Crystal; Symmetry; System; Method; Remark; Result
H-covered Si(001)-2×1; -; "reaction Ga(CH3)3(g) + H* → Ga(CH3)2* + CH4(g) (exchange with a surface group; the two bonds swap partners) at a surface Ge atom next to Ge, 2.36 nm² cell"; RPBE//r2SCAN+rVV10; not checked against measurements; "energy barrier relative to the adsorbed reactants 0.95 eV; barrier height measured from the separated reactants 1.22 eV; E_a,rev (from adsorbed products) 1.85 eV; overall barrier for reaction and desorption, taken as the largest uphill energy difference from any earlier to any later state 1.22 eV"
cubic Y2O3; -; Ni_Y center, Y sublattice position coordinated by 6 O atoms, mean separation 2.28 Å, total spin magnetization 0 μB (charge state +1), 1 μB (charge state 0); r2SCAN; this method missed its lab check; "donor level (+1/0) above E_v 0.94 eV; donor level (+1/0) below E_c 3.73 eV"
V_N–2H complex near the Al2SiO5/GaN(0001) interface; -; 1.5 Å from the Al2SiO5/Ga-face GaN(0001) interface (interface 1), on the GaN side; HSE06; "one site in one model; the defect moves or rebonds away from this site; includes a wider rearrangement of the stack; the passivant doesn't stay bonded at the defect; an unsure charge correction; not checked against measurements"; binding energy (positive if bound) relative to 2 separate atoms of interstitial H 5.1 Å into the GaN (Fermi level at the VBM of GaN) 0.59 eV
ZnF2 (110) with one ZnF2 unit added; -; reaction Zn* + 2 F* + 2 CH3OH(g) → Zn(OCH3)2(g) + 2 HF(g) at the added Zn atom (originally bonded to 5 F), A = 1.65 nm² per surface cell; HSE06-D3(BJ)//r2SCAN+rVV10; r2SCAN+rVV10 missed its lab check on which materials etch; total reaction energy per atom removed 2.93 eV
amorphous In-Ga-Zn oxide (In:Ga:Zn = 1:1:4); -; "Zn atom (bonded to 5 O; to 4 O without the defect; 3.89 Å from the defect) at interstitial H (charge -1; as a hydroxyl; nearest metals Zn at 2.5 Å, Zn at 2.5 Å, Zn at 2.5 Å, Zn at 2.8 Å and Ga at 3.2 Å)"; HSE06 on r2SCAN geometries; "such values missed their lab check; a learned potential made the glass; it may ionize in a larger cell; metals trap two of the electrons, and in HSE06 such forms are almost never as stable as charge +1"; ⁶⁷Zn quadrupole coupling constant (C_Q) -16.7 MHz
(Sr, Ta) co-doped monoclinic HfO2 (P21/c) with 6.25% Sr and 12.5% Ta on the cation sites; -; cell and ions relaxed to zero stress, single Hf26Ta4Sr2O64 SQS cell; HSE06 on r2SCAN+rVV10 geometries; not checked against measurements; "E_HOMO − E_HOMO(polar Pca2_1 phase), anion-aligned -0.01 eV; CBM position referenced to the CBM of the polar Pca21 phase, using anion alignment -0.05 eV"
fluorine-passivated Si(111) surface with one F per outermost Si atom; -; "surface Si atom (bonded to 3 Si, and to Cl of the adsorbate; 1.6 Å below the adsorbate-free surface's top heavy atom) beside reacted ZrCl4 (split into Cl3FZr (with F from the slab, on F) and Cl (on Si)), at a coverage of 0.87/nm²"; r2SCAN+rVV10; "an idealized termination; other products may be lower"; "min. Si-Si bond distance 2.33 angstrom; longest Si–Si bond 2.36 angstrom; distance from surface Si to the bonded Cl atom of the adsorbate 2.08 angstrom"
H adatom on bare NiAl(110); -; -; rev-vdW-DF2; not checked against measurements; ΔE_ads from the free atom (negative = exothermic) -2.726 eV
MoCl4 adsorbed on CO-precovered Mo(321) with 7.2 CO per nm²; -; lateral cell area: 1.11 nm²; r2SCAN+rVV10//rev-vdW-DF2; "the same calculation in rev-vdW-DF2 missed its lab check on clean surfaces; the layer rearranges into a higher form than its reference, and a lower one may exist; an adsorbed state may be short-lived; it may split as it lands"; ΔΔE_ads vs. clean surface (positive = weaker binding) 2.41 eV
the gas-phase abstraction W(CH3)6 + NH2 → W(CH2)(CH3)5 + NH3; -; -; transition-state theory with Eckart tunneling on ωB97M-V//ωB97X-D3(BJ); not checked against measurements; "log10(k_∞/k_coll) at 100 °C -6.1; log10(k_∞/k_coll) at 200 °C -5.8; log10(k_∞/k_coll) at 300 °C -5.5; log10(k_∞/k_coll) at 400 °C -5.3"
nickel silicide NiSi; Pnma, #62; P on Si's site near Si on Ni's site; r2SCAN; not checked against measurements; formation energy relative to the P_Ni substitution -0.27 eV
Ga2O3 in the amorphous phase; -; "Ga atom (bonded to 4 O; 2.88 Å from the defect) at an O vacancy (charge +2; the missing O was bonded to 3 Ga; nearest metals Ga at 1.9 Å, Ga at 2.2 Å, Ga at 2.9 Å, Ga at 3.0 Å and Ga at 3.2 Å)"; HSE06 on r2SCAN geometries; "such values missed their lab check; a learned potential made the glass; includes a lasting rearrangement of the glass"; ⁷¹Ga quadrupole coupling C_Q (eQV_zz/h) -7.5 MHz
Pca2₁ ZrO2 with Mg on 3.12% and W on 3.12% of the cation sites; -; fully relaxed at zero stress, one Zr30MgWO64 special quasirandom structure, uniform switching path that exchanges the polar and spacer layers; r2SCAN+rVV10; not checked against measurements; "energy offset of the reversed-polarization state from the starting state, without dopant migration -1.5 meV per formula unit; half the switched polarization along c 52.7 μC/cm²"
near-interface hydrogen interstitial in a-HfO2/ML-WSe2; -; distance to interface 1 = 4.0 Å, in a-HfO2, CN(O) = 1 at q = +1, CN(Hf) = 2 at q = -1; HSE06+D3(BJ); "one site in one model; shallow levels aren't counted"; "most stable charge state for E_F at the valence band maximum of monolayer WSe2 1 e; equilibrium charge state (E_F at the 1L-WSe2 CBM) -1 e"
gaseous IrOF2; -; name: difluorooxoiridium; G0W0@ωB97X-D3(BJ)//ωB97X-D3(BJ); not checked against measurements; "IE of occupied level 13, numbered from the top with degenerate levels merged 18.0 eV; IE of occupied level 14, numbered from the top with degenerate levels merged 30.7 eV; IE of occupied level 15, numbered from the top with degenerate levels merged 31.6 eV; IE of occupied level 16, numbered from the top with degenerate levels merged 36.7 eV"
regular Si-Si bond + H, near the SiO2/Si0.75Ge0.25(001) interface (Si0.75Ge0.25 strained to Si); -; located in Si0.75Ge0.25, interface 1 at a distance of 1.5 Å; HSE06; "one site in one model; the passivant doesn't stay bonded at the defect; the defect moves or rebonds away from this site"; "net spin magnetic moment in charge state -1 0.00 μB; shortest bond distance from the H atom, to a neighbouring Ge, charge state -1 1.576 angstrom; q_IAO(H), charge state -1 -0.03 e"
a-HfO2 on a-Al2O3; -; "O atom (bonded to 1 Al at 1.80 Å and 2 Hf at 2.08 to 2.24 Å; 2.4 Å from the defect's centre; 0.8 Å into the amorphous HfO2 from the interface) at interstitial H (charge -1; 0.2 Å into the amorphous HfO2 from the interface) in a stack"; r2SCAN ΔSCF on HSE06 geometries; "atoms' shifts narrowly missed their lab check; one small model of the interface; includes a wider rearrangement of the stack"; O 1s core-electron binding energy shift (ΔCEBE), zeroed at the interior average of the amorphous HfO2 film without the defect 0.04 eV
amorphous HfO2 with 6.7 OH per nm²; -; loss peak (mostly the O-H stretch of hydrogen-bonded OH bonded to Hf) in the infrared difference spectrum (after less before, reacting groups only, field normal to the surface, 20 cm-1 line width) of the step O-H* + MoO2Cl2 → O-MoO2Cl* + HCl, 1.2 nm² cell; r2SCAN+rVV10; "not checked against measurements; one small patch, and a learned potential made the glass; the product may have lower forms"; IR int. loss (normalized per cell, height-matched single line) 29 km/mol
S on Si's site near the interface of SiO2 on Si(001) (model 3); -; depth in Si = 3.7 Å, relative to interface 1; HSE06; "one site in one model; one charge is only metastable; this method missed its lab check"; trap energy E_T − E_V for the +2/+1 transition, referenced to the Si valence band -0.11 eV
reactant complex of the gas-phase ligand exchange Ti(N(CH3)2)3Cp + AlH3 → TiH(N(CH3)2)3 + AlH2Cp; -; spin multiplicity 1; r2SCAN-D4//ωB97X-D3(BJ); not checked against measurements; enthalpy change from the free reactants at 298 K -120.7 kJ/mol
monolayer of Al2S2Se adopting the α-In2Se3 structure, layer sequence Se–Al–S–Al–S from top to bottom; -; polarization-flipped form with the fourfold metal on top, at the lattice of the polar form with the fourfold metal at the bottom; r2SCAN; not checked against measurements; "energy relative to the polar phase 57.30 meV per 5-atom cell; electrostatic potential jump across the slab, top minus bottom vacuum 2.253 V"
Bi_2 cluster on β-Si3N4(10-10) with 4.5 NH2 and 4.5 NH groups per nm²; -; lowest-energy structure found, unreacted with the surface; r2SCAN+rVV10; "this method missed its lab check; may include a change of the surface itself"; "average adatom–adatom binding energy per atom of the cluster, isolated-adatom reference (positive = attractive) 1.19 eV; reaction energy for cluster(N) → cluster(N−1) + isolated adatom, all adsorbed 2.37 eV; per-atom atomization energy of the supported cluster, to free atoms and the bare surface 1.51 eV"
amorphous indium zinc oxide with an atomic In:Zn ratio of 2:1; -; "O atom (bonded to 2 In and 2 Zn; 2.97 Å from the defect) at an O vacancy holding two H (charge 0; as two H on metals; the missing O was bonded to 1 In and 2 Zn; nearest metals Zn at 2.0 Å, In at 2.1 Å, Zn at 2.3 Å, In at 3.4 Å and In at 3.4 Å)"; LAK on r2SCAN geometries; "such values missed their lab check; a learned potential made the glass"; nuclear quadrupole coupling constant C_Q of ¹⁷O 3.59 MHz
alpha-cristobalite SiO2 (101) surface carrying 4.9 × 10¹⁴ single silanols/cm²; -; "band of the torsion of OH bonded to Si (mixed with the Si-O stretch of OH bonded to Hf and Si; one mode per cell) at the reacting site after the step O-HfCl2(OH)* + H2O → O-HfCl(OH)2* + HCl (earlier: HfCl4 binds at O-H and loses Cl as HCl, then H2O replaces the grafted group's Cl with OH, releasing HCl), A_cell = 1.6 nm²"; PBEsol; "such values missed their lab check in r2SCAN+rVV10; the product may have lower forms"; ν̃_harm 885 cm-1